Computed values

DFT-PBEsol predicts that AgIn5(0 1 0) surface (Cmmm, no. 65) (film 6.5 angstroms in thickness) has an electronic density of states near the Fermi level (within about 0.2 eV) of 0.636 states/eV per atom.
rVV10 gives C4Hf2MoN4Zr5 (Cm, no. 8) (distant dopant pair) an electronic density of states near the Fermi level (within about 0.4 eV) of 0.286 states/eV per atom.
DFT-r2SCAN predicts that a neutral V(Cu) center (site 3 of 3) in Cu4Ga3SnSr2 (P-4m2, no. 115) (vs. pure elements, 30 atoms/cell) has an E_form of 0.52 eV.
DFT-r2SCAN predicts that MgPdPtZr (F-43m, no. 216) has an a-axis lattice constant of 6.511 angstrom.
r2SCAN+D3(BJ)-ATM predicts that an Ag(Ca) center (site 3 of 3) in CaGeO3 wollastonite (P-1, no. 2) (1 in every 6 substituted) has a calculated max. energy gap near EF of 2.429 eV and a calculated HOMO-LUMO gap of 0.599 eV.
DFT-PBEsol gives AlGa2Li3O6 (C2/m, no. 12) an average nearest-neighbor distance around Al (CN = 6) of 1.931 angstrom and an average nearest-neighbor distance around Ga (CN = 6) of 1.998 angstrom.
HISS predicts that AgCdInS3(0 1 0) surface (Cm, no. 8) (film 6.1 angstroms in thickness) (remark: doubtful: it includes the strain energy of another functional's geometry) has a γ_surf of 0.47 J/m².
r2SCAN-L predicts that NbTaW2 (F-43m, no. 216) has an electronic density of states near the Fermi level (within about 0.4 eV) of 0.767 states/eV per atom.
OFR2 predicts that a Sn(Al) center in AlC2Nb4 (Cmcm, no. 63) (1 in every 4 substituted) (remark: doubtful: it includes the strain energy of another functional's geometry) has a substitution energy of 0.88 eV.
DFT-HSE06 gives La3Mg3PdPt2(10-10) surface (P-62m, no. 189) (film 19.8 angstroms in thickness) a calculated band-gap energy of 0.00 eV.
DFT-PBEsol predicts that a Mo(Al) center in double perovskite AlO6Sr2Ta (1 in every 4 substituted) (remark: doubtful: it includes the strain energy of another functional's geometry) has a substitution energy of 4.60 eV.
optPBE-vdW predicts that GeSi7 (Pmm2, no. 25) has a calculated max. energy gap near EF of 0.445 eV and a calculated HOMO-LUMO gap of 0.445 eV.